Calculated properties

Calculations on the etch step *OH + *OH → *O + H2O(g) (H2O forming from OH and a neighbouring OH; once the site has reacted with 2 HCl) on bare (001)-oriented monoclinic ZrO₂ surface (1.07 nm² surface cell) with RPBE//r2SCAN+rVV10 (remark: not checked against measurements; the initial surface may have a lower form; the product is barely a minimum; the surface is metastable, as it has a lower form) yield a reaction energy with the products still on the surface, before desorption of 1.07 eV.
With LAK ΔSCF on r2SCAN geometries, we obtain for an O atom (of a hydroxyl; neighbours In at 2.23 Å (which has 5 O), In at 2.31 Å (5 O), In at 2.38 Å (5 O); H at 0.980 Å; 0.98 Å from the defect) at interstitial H (charge +1; as a hydroxyl; nearest metals In at 2.6 Å, In at 2.7 Å, In at 2.8 Å, In at 2.9 Å and In at 2.9 Å) in amorphous In₂O₃ (a-In₂O₃) (remark: a learned potential made the glass; without the cell's charged background, about 0.2 eV higher per unit of positive charge) a ΔBE(O 1s) relative to the O mean in the defect-free film of 1.74 eV.
Calculations on layered hexagonal (held flat) Al0.75Sc0.25N with Zn on 8.33% of the cation sites and Zr on 8.33% of the cation sites (stress-free, one quasi-random Al28Sc12Zr4Zn4N48 cell) with r2SCAN+rVV10 yield a Bader charge of Al (average) of 2.51 e, a Bader charge of Zr (average) of 2.32 e, a Bader charge of Sc (average) of 1.89 e, a Bader charge of Zn (average) of 1.11 e and a Bader charge of N (average) of -2.22 e.
With r2SCAN ΔSCF, we obtain for a Zn atom (with a share of the trapped electrons; neighbours O at 1.93 and 2.00 Å; nearest metal Zn at 2.55 Å; 1.6 Å from the defect) at an O vacancy holding one H (charge -1; as H on metal; the missing O was bonded to 4 Zn; nearest metals Zn at 1.6 Å, Zn at 1.6 Å, Zn at 1.8 Å, Zn at 2.1 Å and Zn at 3.3 Å) in amorphous InZnO_x (In/Zn = 1/2) (remark: not checked against measurements; a learned potential made the glass; it may ionize in a larger cell; metals trap two of the electrons, and in HSE06 such forms are almost never as stable as charge +1; without the cell's charged background, about 0.2 eV higher per unit of positive charge) a ΔBE(Zn 2p) relative to the Zn mean in the defect-free film of 0.40 eV.
Calculations on F on O's site next to Zr on Y's site in cubic Y2O3 [Ia-3] (charge -2, on the Y site with 6 O at 2.25 to 2.33 Å, atom: Zr with 5 O at 2.09 to 2.86 Å, part of the defect) with DFT-r2SCAN (remark: the ground state's spin is unsure) yield a ground-state Bader charge of Zr of 1.43 e.
With r2SCAN+rVV10, we obtain for an adsorbed cobalt cluster of 4 atoms on clean IrO₂(110) (putative global minimum, unreacted with the surface) (remark: this method missed its lab check; may include a change of the surface itself; the thin slab distorts) an average adatom–adatom binding energy per atom of the cluster, isolated-adatom reference (positive = attractive) of 0.47 eV.
With rev-vdW-DF2, we obtain for Mg5 cluster adsorbed on monolayer MoSe₂ (putative global minimum, unreacted with the surface) (remark: the same calculation in r2SCAN+rVV10 missed its lab check) an average adatom–adatom binding energy per atom of the cluster, isolated-adatom reference (positive = attractive) of 0.31 eV, an E/atom above the bulk metal of 0.70 eV, a per-atom atomisation energy of the adsorbed cluster into gas-phase atoms, leaving the clean slab of 0.67 eV and a splitting energy into 3-atom + 2-atom adsorbed clusters of 0.57 eV.
Calculations on NiCp adsorbed on Si-terminated NiSi2(111) precovered with 15.6 Ni per nm² (surface cell area 1.15 nm²) with RPBE//rev-vdW-DF2 (remark: the same calculation in rev-vdW-DF2 missed its lab check on clean surfaces) yield a formation energy, ΔE_form, using solid Ni, CH₄ gas and H₂ gas as references of 6.03 eV.
Calculations on AlCl₂(H₂O)-PH₂ in water (bond at the dash intact, prior to any attack) with B3LYP-D4/C-PCM yield an internuclear distance of the scissile Al–P bond to the leaving group of 2.335 Å.
Calculations on Os diffusing by the vacancy mechanism in TiSi₂ [Cmcm, no. 63] (replacing titanium, paired with a titanium vacancy, with a < c < b) with RPBE on r2SCAN geometries (remark: not checked against measurements; an upper bound; activation energies built on it missed their lab check) yield a migration energy along [100] of 3.97 eV, an in-plane (010) migration barrier, upper bound of 4.47 eV, an upper-bound activation energy for migration in three dimensions of 6.00 eV and an E_saddle,max (solute hops) − E_min (solute–vacancy pair) of 3.45 eV.
With r2SCAN molecular dynamics, we obtain for the recoil ejection of Cl from the surface of clean Cu(111) surface after addition of 18.2 Cl/nm² (outward normal impulse on an outermost chlorine atom bound to the surface via 2 copper neighbors, recoil energy 4.337 eV, one trajectory in a 0.66 nm² simulation cell at 0 K) a spin moment inside the atomic spheres of the chlorine at 10.64 fs of 0.00 Bohr magnetons, a spin moment inside the atomic spheres of the chlorine at 23.57 fs of 0.00 Bohr magnetons, a spin moment inside the atomic spheres of the chlorine at 39.36 fs of 0.00 Bohr magnetons, a spin moment inside the atomic spheres of the chlorine at 58.95 fs of 0.31 Bohr magnetons and a spin moment inside the atomic spheres of the chlorine at 78.18 fs of 0.40 Bohr magnetons.
Calculations on an interstitial O defect in the near-interface region of an amorphous Al₂O₃/monolayer MoS₂ stack (2.1 Å into amorphous Al₂O₃ from interface 1, bonded to 1 Al + 1 O at charge +2 and to 2 Al + 1 H at charge -2) with r2SCAN+rVV10 (remark: one site in one model; the glass itself may hold the carrier; the defect moves or rebonds away from this site; the same calculation in HSE06 missed its lab check) yield a Fermi level at the 0/-2 charge-state crossover, relative to the monolayer MoS₂ VBM of 0.71 eV.
Calculations on an additional Br atom in a-W₂N (averaged over structural models, ZPE neglected) with DFT-r2SCAN (remark: not checked against measurements; the glass itself settled at a site, which makes this unsure; a most stable site has a host atom moved to another place, and a lower one may have been missed; a site's energy may be too low, if the glass itself settled; a learned potential made the glass) yield a solution energy E_sol at the lowest-energy site (per atom, referenced to Br₂ gas) of 0.93 eV.
With DFT-r2SCAN, we obtain for oxygen vacancy (V_O) in the vicinity of the HfO₂/GaAs(110) interface (4.2 Å into the amorphous HfO2 from interface 1, the upper (110) face of GaAs against HfO2, at a site bonded to 4 Hf, Fermi level at the VBM of GaAs, against O2 molecules) (remark: one site in one model; not converged with the cell's size; not checked against measurements) a defect formation energy E_f for q = +1 of 6.54 eV.
Calculations on Ti incorporated on the Hf sublattice adjacent to Al incorporated on the Hf sublattice in monoclinic HfO₂ (charge 0, spin 1/2, about C1 symmetry, nucleus: Hf with 7 O at 2.04 to 2.26 Å, 3.65 Å from the atom with the most spin) with r2SCAN on HSE06 geometries (remark: a lower, rearranged state exists; the isotropic part lacks core polarization) yield a ¹⁷⁷Hf isotropic hyperfine parameter a_iso of -2.06 MHz and a ¹⁷⁷Hf dipolar HFC A_dip (A∥ = A_iso + 2A_dip) of -0.05 MHz.
With DFT-r2SCAN, we obtain for Ge at the symmetric Σ7 [1̄11] tilt grain boundary on the (321) plane in bcc Mo (one impurity atom per 0.93 nm²) (remark: this method missed its lab check) an energy change on moving the solute from a substitutional site in bulk Mo to the most stable segregation site of -0.94 eV.
With DFT-r2SCAN, we obtain for cleavage along the (101̄0) plane of HfB₂ [P6/mmm, no. 191] (isostructural with AlB₂, split between atomic planes initially 0.91 Å apart, exposing Hf on one face and B on the opposite face) (remark: r2SCAN probably overstates the clean faces' magnetism) a decohesion stress at 1.05 Å opening without atomic relaxation of 44.1 GPa, a decohesion stress at 1.4 Å opening without atomic relaxation of 28.6 GPa, a decohesion stress at 1.9 Å opening without atomic relaxation of 19.3 GPa, a decohesion stress at 2.6 Å opening without atomic relaxation of 11.9 GPa and a decohesion stress at 3.6 Å opening without atomic relaxation of 4.68 GPa.
Calculations on the RuCp(CO)2Et/purge/O₂/purge/H₂/purge sequence for thermal ALD of Ru on Ru(101̄1) (doses: 10 Pa for 2 s then 100 Pa for 10 s then 100 Pa for 10 s, with 5 s purges) with a mean-field microkinetic model on optB88-vdW//rev-vdW-DF2 (worse than guessing on published processes) (remark: this model missed its lab check; the model has no sink for the precursor's carbon, so any that stays limits growth; saturation is unsure, as dense layers rebuild the surface; no growth of Ru; that may be false, as this functional puts deposition too far uphill) yield a net Ru deposition per ALD cycle at 100 °C of 0.00 atoms/nm².
With PBEsol on r2SCAN geometries, we obtain for substitutional Mn solute on the Re site at the (0001) deformation fault (I2) in Re [P6₃/mmc, no. 194] (remark: not checked against measurements; this method finds another magnetic state) an E_seg at the site nearest the fault plane, negative for binding of -0.070 eV.
Calculations on an O atom (bonded to 4 Zn at 1.93 to 2.01 Å) in amorphous Ga-Zn oxide (Ga:Zn = 1:5) (defect-free, quenched sample 7) with LAK on r2SCAN geometries (remark: such values missed their lab check; a learned potential made the glass) yield a nuclear quadrupole coupling constant C_Q of ¹⁷O of -2.79 MHz.
Calculations on Sn impurity in HfN [Fm3̄m, no. 225] (Δμi ≤ 0 and vacancy E_f ≥ 0 as the only bounds on the rich limits, no limits from other compounds) with optB86b-vdW on r2SCAN geometries (remark: the same calculation in r2SCAN missed its lab check) yield an equilibrium Ea for Hf-vacancy-assisted diffusion from the ground-state site, Hf-rich of 5.45 eV, a Q (V_N mechanism, equilibrium, Hf-rich, from the most stable site) of 4.01 eV, a Q (V_Hf mechanism, equilibrium, N-rich, from the most stable site) of 3.79 eV and an equilibrium Ea for N-vacancy-assisted diffusion from the ground-state site, N-rich of 8.99 eV.
With r2SCAN+rVV10//rev-vdW-DF2, we obtain for the reaction Ir(EtCp)(chd)* + O* → Ir(cyclo[C(CHCH3)CHCHCHCH])(chd)* + OH* on Ir(211) precovered with 7.7 O per nm² (1.82 nm² cell, chd: 1,3-cyclohexadiene) (remark: the same calculation in rev-vdW-DF2 missed its lab check on clean surfaces' barriers; an adsorbate's ring lies on the surface, and has nearly left its metal) an activation energy relative to the separately adsorbed reactants of 1.95 eV.
Calculations on the reaction CO* → C* + O* on Ru/Si-terminated CsCl-type RuSi(110) precovered with 6.2 CO per nm² (0.97 nm² cell) with r2SCAN+rVV10//rev-vdW-DF2 (remark: the same calculation in rev-vdW-DF2 missed its lab check on clean surfaces' barriers; the surface itself rearranges) yield an activation energy (Ea) relative to the adsorbed reactant state of 2.31 eV, a transition-state energy relative to the separately adsorbed products of 2.16 eV, an apparent activation energy relative to the gas-phase reactant of 0.76 eV and a ΔETS relative to the clean surface (gas-phase reference for both) of -0.23 eV.
Calculations on the reaction SiH2I2* → SiHI2* + H* on Si-terminated tetragonal WSi2(112) precovered with 12.9 O per nm² (1.24 nm² cell) with r2SCAN+rVV10//rev-vdW-DF2 (remark: not checked against measurements; the surface itself rearranges; it may split as it lands; may include a further rebuilding of the surface) yield a ΔE of reaction with adsorbates at infinite separation of -0.38 eV.
Calculations on Si₃Ge (space group P-4m2) in which Cd replaces 6.25% of the Ge atoms (7.5×10²⁰ cm⁻³) (ordered alloy, neutral dopants in a periodic supercell, undoped r2SCAN lattice parameters, without SOC) with LAK on r2SCAN geometries (remark: not checked against measurements; its carriers are neither clearly free nor bound) yield a height of the conduction valley at 0.33 of the Γ-to-Z distance above the conduction band minimum in the pristine host of 0.156 eV and a doping-induced change in the separation from the CB minimum of the conduction valley at 0.33 along Γ→Z of -0.026 eV.
Calculations on polar orthorhombic (Pca21) Hf0.5Zr0.5O2 with Ba on 3.12% of the cation sites and W on 3.12% of the cation sites (stress-free, one quasi-random Hf15Zr15BaWO64 cell, uniform polarization reversal with oxygen crossing the cation planes, through Pbcm) with HSE06 on r2SCAN+rVV10 geometries (remark: not checked against measurements) yield a polarization reversal barrier of 163.7 meV per formula unit.
Calculations on Mn on Zr's site in Pb2ZrTiO6 [R3m] (in the growth that favours it most, with chemical potentials relative to the elements of -4.33 eV for Mn and -9.04 eV for Zr) with r2SCAN with HSE06 band edges (remark: not converged with the cell's size; not checked against measurements) yield an energy of formation for net charge +2 with the electron chemical potential at the VBM of -0.52 eV.
With DFT-HSE06, we obtain for an O vacancy in the interfacial region of orthorhombic HfO₂(100) on amorphous SiO₂ (5.7 Å on the HfO₂ (orthorhombic) side of interface 2, site bonded to 3 hafnium atoms) (remark: one site in one model) a total spin moment in charge state -2 of 0.00 Bohr magnetons and a shortest distance between Hf atoms on opposite sides of the vacancy, charge state -2 of 3.26 Å.
With DFT-PBEsol, we obtain for the band of the O-H stretch of hydrogen-bonded OH bonded to Si (the highest in wavenumber of 3 such; one mode per cell) at the reacting site after the step O-H* + Si(nPr)(OMe)3 → O-Si(OMe)3* + C3H8 on SiO₂(101) (α-cristobalite, 4.9 single silanols/nm²) (cell area 1.6 nm²) (remark: not checked against measurements; the product may have lower forms) an IR band intensity per simulation cell (electric field along the surface normal) of 8.2 km/mol.
With r2SCAN+rVV10, we obtain for the reaction Si-O + NH3 → Si-NH2 + H-O of one molecule with one Si-O bond in non-crystalline Zn₂SiO₄ (at one typical 1.64 Å bond of the attacked SiO4 unit, leaving O shared by 1 Si and 2 Zn, its other bonds at 121° and 125° to this one) (remark: a learned potential made the glass; other bonds change too) a zero-point vibrational energy correction for the pre-reactive complex with respect to the separated molecule and glass of 0.18 eV and a ZPE(products) − ZPE(free reactant molecule) − ZPE(empty glass) of 0.15 eV.
Calculations on Rh incorporated on the Si sublattice in Si₂CN₄ [Aea2, no. 41] with DFT-HSE06 yield a nearest-neighbor Rh-N distance (charge state -2) of 2.03 Å, a Rh off-site displacement, q = -2 of 0.40 Å, a nearest-neighbor Rh-C distance (charge state -4) of 1.97 Å and a Rh off-site displacement, q = -4 of 1.06 Å.
Calculations on an O atom (bonded to 3 In and 1 Ga; 2.42 Å from the defect) at an O vacancy (charge 0; the missing O was bonded to 1 In and 2 Ga; nearest metals In at 1.5 Å, Ga at 1.8 Å, Ga at 2.5 Å, Ga at 3.0 Å and Ga at 3.6 Å) in amorphous In-Ga oxide (In:Ga = 1:1) with HSE06 on r2SCAN geometries (remark: such values missed their lab check; a learned potential made the glass) yield a nuclear quadrupole coupling constant C_Q of ¹⁷O of 1.88 MHz.